Calculated properties

NpNi₂Ge₂ (No. 139), (100) surface plane, 6.0 Å slab by PBEsol (remark: not the ground state) -> average nearest-neighbor distance 2.412 Å, z_max − z_min of the slab's atomic positions 4.260 Å, shortest interatomic contact 2.239 Å
Ba₃MgTaNbO₉ (No. 156), neutral V_{Ba} center (site 3 of 3), 30-atom simulation cell, with respect to the elemental phases by MACE-MPA-0 (machine-learned potential) -> ΔEf 7.75 eV
Ga4P2AsSb (Pm), neutral Ga vacancy (next to 3 P and 1 Sb), 32-atom cell, from the pure elements by HSE06 (remark: doubtful: it includes the strain energy of another functional's geometry) -> ΔEf 3.51 eV
MgTiPdIn (No. 99), neutral V_{In} center, 32-atom simulation cell, with respect to the elemental phases by r2SCAN -> ΔEf 1.62 eV